According to r2SCAN+rVV10, Na3AlH6 (space group P21/c) has a net magnetic moment μ of 0.0 μB per atom. At the PBEsol+DMFT at 600 K level, tetragonal cadmium manganite (CdMn$_2$O$_4$) (space group No. 141) shows a magnetic-ion contribution to the states at the poorer edge of the DMFT gap (0 if there is no gap or a wide band sets it) of 62 % and a site-averaged persistent magnetic moment μ_Mn in DMFT of 3.91 μB. At the DFT-r2SCAN level, monoclinic Na$_5$Ca$_2$Al(PO$_4$)$_4$ (space group No. 9) shows a rigidity modulus of 33 GPa and a Young's modulus E of 82 GPa. According to DFT-r2SCAN, UNi2Ge2 (space group I4/mmm) has a ΔE$_f$ of -0.5 eV per atom. At the DFT-r2SCAN level, arsenopyrite-type RuSbTe (space group No. 14) shows a net magnetic moment μ of 0.0 μB per atom. According to AFQMC on cohesion (against r2SCAN), tetragonal CuHg$_2$BS$_4$ (space group No. 82) has an AFQMC correction to the cohesive energy of 0.01 eV per atom. According to DFT-r2SCAN, orthorhombic Zr$_5$Co (space group No. 63) has a net magnetic moment μ of 0.0 μB per atom. At the G0W0@HSE06 level, hexagonal HoTa$_7$O$_{19}$ (space group No. 188) (remark: 4f levels left out) shows a smallest direct quasiparticle gap from G0W0 on top of HSE06 of 5.50 eV and a G0W0 offset of the lowest direct gap above the band gap (HSE06 starting point) of 0.00 eV. According to G0W0@HSE06 (with r2SCAN's spin-orbit coupling added), cubic spinel zinc gallate (start: HSE06) has a smallest direct quasiparticle gap from G0W0 on top of HSE06, including SOC of 5.67 eV and a G0W0+SOC offset of the lowest direct gap above the band gap (HSE06 starting point) of 0.21 eV. At the G0W0@r2SCAN (with r2SCAN's spin-orbit coupling added) level, GaAl2N3 (space group Cm) shows a calculated lowest direct G₀W₀ quasiparticle gap including SOC of 5.23 eV and a calculated energy of the minimum direct gap above E$_g$ in G₀W₀ with SO coupling of 0.00 eV. At the DFT-r2SCAN level, Zr2TiN2 (space group R-3m) shows a calculated E$_g$ of 0.0 eV. At the r2SCAN+U level, cubic potassium hexafluoromolybdate(III) (K$_3$MoF$_6$) (space group No. 225) (remark: the magnetic order is undecided) shows a maximum on-site magnetic moment of 1.72 μB, a volume magnetization μ$_{0M}$ of 0.19 T and an energy by which FM order is favored over the best competing order of 0.0 meV per magnetic atom. At the DFT-HSE06 level, orthorhombic LiCaAs (space group No. 62) shows a modulus of elasticity (HSE06) of 85 GPa, a rigidity modulus of 35.9 GPa, a HSE06 bulk modulus of 45 GPa and a polycrystalline Poisson's ratio of 0.187. At the DFT-r2SCAN level, the hexagonal Mg$_{14}$AlSn(10$\bar{1}$0) surface (space group No. 187) shows a surface energy of 0.7 J m-2. According to r2SCAN+rVV10, tetragonal Ag$_2$HgGeSe$_4$ (space group No. 82) has a mass density of 6.39 g cm⁻³, a decomposition energy ΔE$_d$ (compound minus competing phases) of 16 meV atom⁻¹ and a crystal binding energy relative to isolated atoms of 2.97 eV per atom. According to DFT-r2SCAN, orthorhombic V$_{13}$Rh$_3$ (space group No. 38) has a bulk modulus B$_0$ of 220 GPa. According to DFT-r2SCAN, the monoclinic CuBeGaSe$_3$(010) surface (space group No. 8) has an E$_{vac}$ − E$_{VBM}$ of 5.3 eV. According to r2SCAN+U, CsNa2FeO3 (space group Cmcm) has an atomic volume of 16 A^3/atom. According to r2SCAN+rVV10, KNaS2O7 (space group P-1) has a bulk modulus B$_0$ of 32 GPa. According to DFT-r2SCAN, cubic FeBe$_3$ (space group No. 221) has a calculated E$_g$ of 0.0 eV. At the DFT-r2SCAN level, RuTaO4 (space group I41md) shows a bulk modulus B$_0$ of 253 GPa. At the DFT-r2SCAN level, the tetragonal Ru$_3$Si(001) surface (space group No. 123) shows a work function Φ of 4.7 eV. At the DFT-HSE06 level, cubic cadmium selenate (CdSeO$_4$) (space group No. 216) shows a calculated E$_g$ of 4.4 eV. According to r2SCAN+rVV10, AlHS (space group Pnnm) has an atomic volume of 17 A^3/atom. According to DFT-r2SCAN, monoclinic Sn$_2$OF$_5$ (space group No. 12) has a net magnetic moment μ of 0.0 μB per atom. At the DFT-r2SCAN level, the (331) surface of WMo3 (space group Fm-3m) shows a surface energy of 3.4 J m-2. According to DFT-r2SCAN, tetragonal MoMnPt$_6$ (space group No. 123) has a ΔE$_f$ of -0.4 eV per atom. At the DFT-r2SCAN level, tetragonal Ag$_2$MgGeS$_4$ (space group No. 111) shows a mass density of 4.09 g cm⁻³, a decomposition energy ΔE$_d$ (compound minus competing phases) of 35 meV atom⁻¹ and a crystal binding energy relative to isolated atoms of 3.51 eV per atom. According to DFT-r2SCAN, tetragonal rubidium hexabromotellurate (Rb$_2$TeBr$_6$) (space group No. 87) has a rigidity modulus of 4 GPa and a Young's modulus E of 12 GPa. According to r2SCAN+U, rhombohedral lanthanum iron borate (LaFe$_3$(BO$_3$)$_4$) (space group No. 155) has a mass density of 4.36 g cm⁻³ and a decomposition energy ΔE$_d$ (compound minus competing phases) of 15 meV atom⁻¹. According to G0W0@r2SCAN (with r2SCAN's spin-orbit coupling added), ScGa(BO3)2 (space group R-3) has a calculated lowest direct G₀W₀ quasiparticle gap including SOC of 8.02 eV and a calculated energy of the minimum direct gap above E$_g$ in G₀W₀ with SO coupling of 0.20 eV. According to DFT-r2SCAN, orthorhombic YCoGa (space group No. 62) has an atomic volume of 18 A^3/atom.